Simulation summary

Calculations on Al on Ga's site next to Si on Ga's site in InGaZnO4 in P2/m (Ga and Zn ordered in rows, charge +1, C1 but nearly Cs symmetry, local vibrational mode: the highest of 6, mainly a stretch of O-Si) with HSE06 at r2SCAN's lattice (remark: its lab check passed, but had no case like this) yield a wave number within the harmonic approximation of 917 1/cm. Calculations on the band of the antisymmetric Si-H stretch of SiH3 bonded to Ge (2 modes per cell) at the reacting site after the step SiH4(g) → SiH3* + H* (at neighbouring atoms of two dimers in one row (bare Ge and bare Ge)) on clean (2 × 1) Si(001) surface (cell area 2.4 nm²) with DFT-PBEsol (remark: the product may have lower forms) yield an intensity-weighted centroid of the harmonic frequencies of 2163 1/cm. Calculations on a gain peak (mostly the bend of NH bonded to C and two Cu) in the infrared difference spectrum (after less before, reacting groups only, field normal to the surface, 20 cm-1 line width) of the step aniline → NHPh* + H* (aniline dissociates at a bond to H) on Cu(111) (clean) (cell area 0.9 nm²) with r2SCAN+rVV10 (remark: such values missed their lab check in r2SCAN+rVV10; the product may have lower forms) yield a wave number (harmonic) of 1207 1/cm. With DFT-PBEsol, we obtain for the band of the skeletal bend at W bonded to five F and two O (mixed with the skeletal bend at Hf bonded to F and six O; the 3rd highest in wavenumber of 3 such; one mode per cell) at the reacting site after the step O-H* + WF6 → O-WF5* + HF on hydroxylated (-111) face of monoclinic-phase HfO2 with singly coordinated OH at 2.3 nm⁻² and bridging OH at 2.3 nm⁻² (cell area 1.3 nm²) (remark: such values missed their lab check in r2SCAN+rVV10; the product may have lower forms; less sure, as it couples to atoms that were held) a wave number (harmonic) of 312 1/cm. With rev-vdW-DF2, we obtain for the band of the O-H stretch of OH bonded to three Y (6 modes per cell) on hydroxylated bixbyite Y2O3(111) slab carrying 3.1 bridge-bonded OH per nm² (cell area 1.9 nm²) (remark: such values missed their lab check in r2SCAN+rVV10) an intensity-weighted centroid of the harmonic frequencies of 3691 1/cm. With rev-vdW-DF2, we obtain for the band of the antisymmetric deformation of CH3 bonded to Si (mixed with the antisymmetric deformation of CH3 bonded to N; 6 modes per cell) at the reacting site after the step SiMe3(NMe2) → SiMe3* + NMe2* on adsorbate-free (0001) surface of the α polymorph of Al2O3 (cell area 1.4 nm²) (remark: such values missed their lab check in r2SCAN+rVV10; the product may have lower forms) an intensity-weighted centroid of the harmonic frequencies of 1407 1/cm. Calculations on a gain peak (mostly the antisymmetric N-H stretch of hydrogen-bonded NH2 bonded to Si) in the infrared difference spectrum (after less before, reacting groups only, field normal to the surface, 20 cm-1 line width) of the step Mo(CO)6 → Mo(CO)5* + CO on β-Si3N4(0001) with 6.0 NH2 and 6.0 NH per nm² (1.5 nm² cell) with r2SCAN+rVV10 (remark: such values missed their lab check in r2SCAN+rVV10; the product may have lower forms) yield a wave number (harmonic) of 3613 1/cm. Calculations on an arsenic vacancy complexed with a hydrogen interstitial in CuAu-I ordered In0.5Ga0.5As (In and Ga in alternate (001) planes (the real alloy is mostly random), charge 0, Cs symmetry, local vibrational mode: the 2nd highest of 3, a bend or wag of H across its bond to Ga) with DFT (r2SCAN) (remark: the structure may be metastable in r2SCAN; less sure, as it changed much in a smaller cell) yield a wave number within the harmonic approximation of 513 1/cm and a harmonic wavenumber with deuterium substituted for the hydrogen atom of the defect of 369 1/cm. With rev-vdW-DF2, we obtain for the band of the O-H stretch of hydrogen-bonded OH bonded to Si (the higher in wavenumber of 2 such; one mode per cell) at the reacting site before the step O-H* + SiH3(NiPr2) → O-SiH3* + HNiPr2 on amorphous SiO2 with 4.1 OH per nm² (1.5 nm² cell) (remark: such values missed their lab check in r2SCAN+rVV10; one small patch, and a learned potential made the glass) a wave number (harmonic) of 3443 1/cm. With r2SCAN+rVV10, we obtain for the band of the antisymmetric Ru-O stretch of O bonded to three Ru (2 modes per cell) at the reacting site after the step MoO2Cl2 → MoOCl2* + O* on bare Ru(0001) (1.0 nm² cell) (remark: such values missed their lab check in r2SCAN+rVV10; the product may have lower forms) an intensity-weighted centroid of the harmonic frequencies of 437 1/cm. Calculations on a chlorine dopant on a carbon site complexed with a nitrogen interstitial in 4H-carborundum in P63mc (4H polytype, charge 0, Cs symmetry, local vibrational mode: the only one found about its light atoms) with PBEsol at r2SCAN's lattice yield a wave number within the harmonic approximation of 1132 1/cm. With ωB97X-D3(BJ), we obtain for gaseous ZrO(OH) (name: hydroxooxozirconium) a vibrational wavenumber in the harmonic approximation (mode 1 out of 6, lowest first) of 206 1/cm, a vibrational wavenumber in the harmonic approximation (mode 2 out of 6, lowest first) of 489 1/cm, a vibrational wavenumber in the harmonic approximation (mode 3 out of 6, lowest first) of 500 1/cm, a vibrational wavenumber in the harmonic approximation (mode 4 out of 6, lowest first) of 690 1/cm, a vibrational wavenumber in the harmonic approximation (mode 5 out of 6, lowest first) of 989 1/cm and a vibrational wavenumber in the harmonic approximation (mode 6 out of 6, lowest first) of 3949 1/cm. With r2SCAN+rVV10, we obtain for the band of the N-C stretch of CH2 bonded to C and N (mixed with the N-C stretch of CH3 bonded to N; skeletal bend at Hf bonded to Ge and three N; one mode per cell) at the reacting site after the step Ge-H* + Hf(NEtMe)4 → Ge-Hf(NEtMe)3* + HNEtMe on Ge(100)-(2×1):H with one H bonded to each Ge of every dimer (cell area 1.3 nm²) (remark: the product may have lower forms) a wave number (harmonic) of 1176 1/cm. With ωB97X-D3(BJ), we obtain for gaseous HfOBr2 (name: dibromooxohafnium) a vibrational wavenumber in the harmonic approximation (mode 1 out of 6, lowest first) of 26 1/cm, a vibrational wavenumber in the harmonic approximation (mode 2 out of 6, lowest first) of 71 1/cm, a vibrational wavenumber in the harmonic approximation (mode 3 out of 6, lowest first) of 173 1/cm, a vibrational wavenumber in the harmonic approximation (mode 4 out of 6, lowest first) of 239 1/cm, a vibrational wavenumber in the harmonic approximation (mode 5 out of 6, lowest first) of 293 1/cm and a vibrational wavenumber in the harmonic approximation (mode 6 out of 6, lowest first) of 971 1/cm. With HSE06 at r2SCAN's lattice, we obtain for Ge on La's site next to N on O's site in hexagonal La2O3 in P-3m1 (charge +2, at a 4-fold site of O, C1 symmetry, local vibrational mode: the 2nd highest of 3 found about its light atoms) (remark: its lab check passed, but had no case like this; further local modes may be missing) a wave number within the harmonic approximation of 685 1/cm. With RPBE at r2SCAN's lattice, we obtain for an oxygen vacancy complexed with a hydrogen interstitial in monoclinic zirconium oxide in P21/c (charge 0, at a 3-fold site of O, C1 symmetry, local vibrational mode: the 2nd highest of 2) (remark: the H fills the vacancy) a wave number within the harmonic approximation of 1095 1/cm.